Formula, Symmetry, System, Functional, Remark, Formation energy [eV per atom], lab value
karelianite (V2O3), -, -, r2SCAN+D3(BJ), doubtful: it includes the strain energy of another functional's geometry, -2.6, formation enthalpy -1228 kJ/mol
Zr5S4, I4/m, -, GGA-PBEsol, -, -1.4, -
Ta8Ru, I4/mmm, -, BEEF-vdW, doubtful: it includes the strain energy of another functional's geometry, -0.1, -
PtNi2Cu3, R-3m, -, r2SCAN+rVV10, -, 0.0, -
MnPSe4, C2/m, "sheet, 1 layer", r2SCAN+rVV10, doubtful: it includes the strain energy of another functional's geometry, -0.3, -
K4Ag2SbBi, Amm2, -, r²SCAN, -, -0.5, -
Cs3RbGe2Cl6Br2, Amm2, -, GGA-PBEsol, -, -1.5, -
Ag4Au2Cu, Immm, -, GGA-PBEsol, -, 0.0, -
CaLa2Pd2, P4/mbm, -, PET-OMAD-S (machine-learned potential), -, -0.7, -
YCoGe2, Cmcm, -, HSE, doubtful: it includes the strain energy of another functional's geometry, -0.6, -
La2Pd4ZnHg3, C222, -, MACE-MPA-0 (machine-learned potential), -, -0.5, -
HfScAl3, C2, -, r²SCAN, -, -0.5, -
MgRhCuSn, F-43m, -, r2SCAN+SOC, doubtful: it includes the strain energy of another functional's geometry, -0.3, -
WMoO6, Pm, -, LDA, doubtful: it includes the strain energy of another functional's geometry, -2.3, -
Rh2InSn, I4/mmm, -, GGA-PBEsol, -, -0.4, -
Ga7AlP2Sb6, R3m, -, HSE, -, -0.3, -
MgRh4Ge6, I-42m, -, PET-OMAD-S (machine-learned potential), -, -0.5, -
ScMn2C2, Fddd, -, r²SCAN, -, -0.3, -
CaPt4Ge2, P42/mnm, -, r2SCAN+SOC, doubtful: it includes the strain energy of another functional's geometry, -0.7, -
HfNbAg2Ge4, Imma, -, r2SCAN-L, doubtful: it includes the strain energy of another functional's geometry, -0.2, -
BaGeOsO6, P312, -, r2SCAN+rVV10, doubtful: it includes the strain energy of another functional's geometry, -1.9, -
CaCuAs, P-6m2, -, SevenNet-0 (machine-learned potential), -, -0.8, -
Ba2ZnSn, Fm-3m, -, GGA-PBEsol, -, -0.4, -
InGa3Al2N6, Pmm2, -, MACE-MPA-0 (machine-learned potential), -, -0.7, -
Ir10NiPd, I4/mmm, -, PET-OMat-S (machine-learned potential), -, 0.0, -
IrRh8, I4/mmm, -, PET-OMAD-S (machine-learned potential), -, 0.0, -
AgSbSeS2, Cm, -, vdW-DF3-opt1, doubtful: it includes the strain energy of another functional's geometry, -0.2, -
Cd5Se4Te, I-4, -, GGA-PBEsol, -, -0.5, -
SnPb5S3Se3, Cm, -, GGA-PBEsol, -, -0.5, -
CoNi2Sn4, R-3m, -, rev-vdW-DF2, doubtful: it includes the strain energy of another functional's geometry, -0.2, -
GaSi3Sn4Bi4, Cm, -, GGA-PBEsol, -, 0.2, -
Rb2CuAgHfTe4, C222, -, AM05, doubtful: it includes the strain energy of another functional's geometry, -0.7, -